Relaxed structures from a DFT study of the aqueous half-reaction [TiF(OH)3(H2O)2] + H⁺ + e⁻ ⇌ [TiF(OH)2(H2O)3]

They can include metastable forms and fragments. Learned potentials proposed many of the starting structures.

A dissolved species (1 F, 8 H, 5 O and 1 Ti atoms, doublet), relaxed in B3LYP-D4 in a continuum of water:
15
pbc="F F F"
Ti -0.125 0.146 0.319
F 1.063 1.552 0.827
O 0.834 0.644 -1.773
O -1.077 -0.135 1.997
O -0.798 -1.327 -0.728
O -1.678 1.563 -0.208
O 1.582 -1.182 0.957
H 1.728 1.018 -1.725
H 0.907 -0.118 -2.369
H -0.684 -0.763 2.622
H -1.495 -1.875 -0.338
H -1.835 1.767 -1.144
H -2.554 1.459 0.198
H 1.674 -1.988 0.425
H 2.457 -0.761 0.94

A dissolved species (1 F, 6 H, 4 O and 1 Ti atoms, doublet), relaxed in B3LYP-D4 in a continuum of water:
12
pbc="F F F"
Ti -0.281 0.148 -0.177
F -1.787 0.937 -0.944
O 0.68 2.07 -0.014
O -1.249 -1.776 -0.25
O -0.174 0.059 1.752
O 1.23 -0.603 -1.078
H 1.281 2.388 -0.708
H 1.088 2.311 0.833
H -1.093 -2.375 -0.998
H -1.255 -2.331 0.546
H -0.478 -0.755 2.183
H 2.038 -0.074 -1.144

A dissolved species with 12 outer waters (1 F, 32 H, 17 O and 1 Ti atoms, doublet), relaxed in B3LYP-D4 in a continuum of water:
51
pbc="F F F"
Ti -0.852 -0.147 0.555
F -0.648 1.497 1.514
O 0.616 0.813 -0.912
O -2.257 -0.949 1.716
O -0.548 -1.784 -0.522
O -2.399 0.573 -0.653
O 0.798 -0.903 1.973
H 1.449 1.255 -0.623
H 0.832 0.238 -1.676
H -1.961 -1.23 2.601
H -1.311 -2.393 -0.486
H -2.304 1.271 -1.372
H -3.29 0.625 -0.235
H 1.116 -1.772 1.633
H 1.62 -0.355 2.034
O -0.529 4.382 -1.657
H 0.206 4.586 -2.255
H -0.099 4.158 -0.79
O 3.251 0.29 1.904
H 3.784 0.391 2.707
H 3.639 -0.477 1.402
O -0.779 0.711 -4.414
H -0.3 0.018 -3.9
H -0.09 1.173 -4.915
O 3.98 -1.78 0.338
H 3.153 -2.319 0.343
H 4.677 -2.379 0.646
O 0.61 3.747 0.747
H 1.471 3.343 0.504
H 0.089 2.975 1.065
O -0.755 -1.437 4.211
H -0.091 -1.26 3.506
H -0.591 -2.352 4.482
O -2.094 2.315 -2.587
H -1.581 1.801 -3.256
H -1.495 3.04 -2.281
O -4.496 0.322 1.088
H -5.174 -0.321 0.835
H -3.745 -0.22 1.467
O -3.045 -3.085 0.267
H -2.905 -3.893 0.782
H -2.818 -2.34 0.889
O 2.795 2.173 0.033
H 3.089 1.56 0.754
H 3.572 2.335 -0.523
O 1.549 -3.056 0.449
H 0.743 -2.686 -0.02
H 1.365 -3.99 0.631
O 0.498 -1.155 -2.853
H 1.189 -1.779 -3.117
H 0.064 -1.533 -2.031

A dissolved species with 12 outer waters (1 F, 32 H, 17 O and 1 Ti atoms, doublet), relaxed in B3LYP-D4 in a continuum of water:
51
pbc="F F F"
Ti -1.2 0.327 -0.497
F -0.305 1.891 0.122
O -0.48 1.123 -2.611
O -1.97 -0.324 1.213
O -1.794 -1.218 -1.574
O -3.015 1.417 -0.756
O 0.707 -0.726 -0.093
H 0.438 1.502 -2.662
H -0.515 0.394 -3.275
H -1.522 -1.077 1.628
H -2.663 -1.591 -1.361
H -3.204 1.763 -1.663
H -3.811 0.981 -0.37
H 0.712 -1.632 -0.49
H 1.544 -0.266 -0.378
O 0.168 -3.067 -1.36
H -0.658 -2.528 -1.482
H -0.082 -3.789 -0.764
O 2.93 0.697 -0.581
H 3.734 0.163 -0.357
H 2.752 1.267 0.207
O -2.836 2.429 -3.242
H -1.928 2.051 -3.166
H -3.242 1.96 -3.987
O -4.61 -0.107 0.845
H -4.987 -0.906 0.447
H -3.672 -0.348 1.081
O 4.035 -1.616 2.616
H 3.109 -1.262 2.653
H 3.944 -2.575 2.721
O -0.287 -0.323 4.586
H -0.949 0.299 4.187
H -0.785 -1.132 4.775
O 2.058 2.022 -2.777
H 2.483 1.58 -2
H 2.165 2.972 -2.621
O 1.96 2.09 1.599
H 1.112 2.143 1.106
H 1.87 1.248 2.102
O 5.052 -0.839 0.197
H 5.158 -1.621 -0.365
H 4.709 -1.185 1.06
O 1.564 -0.491 2.581
H 0.874 -0.51 3.29
H 1.115 -0.695 1.733
O -1.961 1.38 3.258
H -2.019 0.787 2.454
H -2.866 1.436 3.599
O -1.067 -1.086 -4.133
H -1.409 -1.279 -3.217
H -0.356 -1.729 -4.277
